formula  symmetry  functional  ⟨ε_2^inter⟩ (800–2500 nm)
SnIr2Te6  C2/m  r2SCAN+rVV10  19